According to PBE, wurtzite cadmium selenide in P6_3mc, no. 186 (uniaxially strained by +3% along [11-20], zero transverse strain) has a lowest Γ-point phonon frequency excluding acoustic modes (imaginary reported as negative) of 32.30 1/cm. At the PET-MAD-S 1.6 (machine-learned potential) level, alpha-MoSi2 in I4/mmm (+1.2% uniaxial strain along [001]) shows a lowest Γ-point phonon frequency excluding acoustic modes (imaginary reported as negative) of 270.8 1/cm. At the r2SCAN level, NiMoP2 (nickel molybdenum phosphide) in P6_3/mmc, no. 194 shows a lowest Γ-point phonon frequency excluding acoustic modes (imaginary reported as negative) of 119.7 1/cm. At the SevenNet-l3i5+D3(BJ) (machine-learned potential) level, CdHgZn2S4 (cadmium mercury zinc sulfide) in P3m1, no. 156 (+2% (10-10) biaxial strain) shows a lowest Γ-point phonon frequency excluding acoustic modes (imaginary reported as negative) of 30.06 1/cm. According to MACE-MPA-0 (machine-learned potential), 4H-germanium (+2.25% biaxial strain in (10-10), no Poisson relaxation) has a lowest Γ-point phonon frequency excluding acoustic modes (imaginary reported as negative) of 55.48 1/cm. According to PBEsol, O4 Si1 Sn1 in Cmmm, no. 65 (+2.4% (001) biaxial strain) has a lowest Γ-point phonon frequency excluding acoustic modes (imaginary reported as negative) of 149.1 1/cm. At the MACE-MPA-0 (machine-learned potential) level, CdSnMgO3 in Pmm2 shows a lowest Γ-point phonon frequency excluding acoustic modes (imaginary reported as negative) of 24.35 1/cm. According to PET-OMat-S (machine-learned potential), BaLi2Se2 (barium lithium selenide) in I4/mmm, no. 139 has a lowest Γ-point phonon frequency excluding acoustic modes (imaginary reported as negative) of 61.29 1/cm. According to LDA, Mg3ZnO4 (magnesium zinc oxide) in Pm-3m, no. 221 (+2% (001) biaxial strain) (remark: doubtful) has a lowest Γ-point phonon frequency excluding acoustic modes (imaginary reported as negative) of 171.2 1/cm. At the PBE level, dinickel silicide in Fm-3m, no. 225 shows a lowest Γ-point phonon frequency excluding acoustic modes (imaginary reported as negative) of 238.3 1/cm. At the PBEsol level, MgGa2GeN4 in I-4 (+1.5% biaxial strain in the (001) plane, other dimensions held) shows a lowest Γ-point phonon frequency excluding acoustic modes (imaginary reported as negative) of 198.7 1/cm. At the PBE+D3(BJ) level, barium oxide in P4/nmm, no. 129 (in the unit cell of PbO) shows a lowest Γ-point phonon frequency excluding acoustic modes (imaginary reported as negative) of 116.9 1/cm. At the PET-OMAD-S+D3(BJ) (machine-learned potential) level, Mo2S3Se in P3m1 (+1.2% shear strain between [11-20] and [0001]) shows a lowest Γ-point phonon frequency excluding acoustic modes (imaginary reported as negative) of 37.26 1/cm. According to PET-OMat-S (machine-learned potential), BiFeTe3 (bismuth iron telluride) in Pm-3m, no. 221 has a lowest Γ-point phonon frequency excluding acoustic modes (imaginary reported as negative) of -101.8 1/cm. At the PET-MAD-S 1.6 (machine-learned potential) level, gold diantimonide in Fm-3m, no. 225 shows a lowest Γ-point phonon frequency excluding acoustic modes (imaginary reported as negative) of 81.13 1/cm. According to LDA, Rb2NiTe2 in Immm (+1.5% shear strain between [100] and [010]) has a lowest Γ-point phonon frequency excluding acoustic modes (imaginary reported as negative) of 43.75 1/cm.